| Formula | Case | Theory | h_H above the clean-surface top atomic plane [Å] | Nearest H–Si separation [Å] | Nearest H–Ti separation [Å] | QTAIM charge of H [e] |
|---|---|---|---|---|---|---|
| transition state for diffusion of H into the Si/Ti-terminated C54-TiSi2(131) surface | axes a < b < c, 1.4 H atoms/nm², between its most stable site up to 2.15 Å deep and that 2.15 to 4.3 Å deep | rev-vdW-DF2 | -1.41 | 1.84 | 1.88 | -0.50 |